Simulation summary

| Crystal | Symmetry | Case | experimental value | Method | Remark | Result |
|---|---|---|---|---|---|---|
| NbSeSBr2 | C2/m | - | - | MACE-MPA-0+D3(BJ) (machine-learned potential) | - | shear modulus (Hill average) 20.66 GPa; Young's modulus (Hill average) 51.57 GPa; Poisson's ratio (Hill average) 0.248 |
| SnSi<sub>5</sub>GeC<sub>5</sub> | Pm | - | - | PBEsol | - | energy of formation 0.2 eV/atom |
| D019 SnTi<sub>3</sub> | - | - | - | PBEsol | - | density of states within about 0.2 eV of the Fermi level 1.030 states/eV per atom |
| Ga<sub>2</sub>AsBi | R3m | (11-20)-oriented surface, thickness t = 6.3 Å | - | LDA | - | mean distance to the nearest neighbour 2.502 Å; distance between the film's outermost nuclei 4.974 Å; shortest distance between two atoms 2.416 Å |
| Sn<sub>2</sub>ZnMg<sub>3</sub>O<sub>8</sub> | R-3m | - | - | HSE06@PBE | - | calculated band gap 3.0 eV |
| half-Heusler TiPtGe | F-43m | (110) surface, 6.3 Å film | - | PET-OMAD-S (machine-learned potential) | - | surface energy 2.0 J/m2 |
| wurtzite zinc sulfide | - | - | band gap 3.91 eV (2H, 2 K, gap at Gamma) | HSE06@PBE | - | calculated band gap 3.5 eV |
| Ga<sub>2</sub>Sc<sub>3</sub>N<sub>5</sub> | C2/m | - | - | SevenNet-0 (machine-learned potential) | without LO-TO splitting | top optical phonon 608 cm-1 |
| Bi<sub>4</sub>SeTe<sub>5</sub> | - | neutral tellurium vacancy (V<sub>Te</sub>) (site 1 of 3) in a sheet, 20-atom supercell, elemental reference states | - | PBEsol | - | defect formation energy 1.4 eV |
| rutile vanadium dioxide | - | tungsten substitutional on vanadium (W<sub>V</sub>), doped at 1 in 8, biaxially strained by +1.6% in the (001) plane | - | PBEsol | - | density of states within about 0.4 eV of the Fermi level 0.498 states/eV per atom; spin polarisation near the Fermi level 65.25 %; net spin moment of the cell 8.781 μB; largest spin moment on one atom 1.242 μB |
| FeMnV<sub>2</sub> | P4/mmm | (110)-oriented surface, thickness t = 8.0 Å | - | PBEsol | doubtful | mean distance to the nearest neighbour 2.366 Å; distance between the film's outermost nuclei 6.092 Å; shortest distance between two atoms 2.273 Å |
| wurtzite boron phosphide | P6<sub>3</sub>mc | (10-10)-oriented surface, thickness t = 8.3 Å | - | LDA | - | electron affinity 4.7 eV |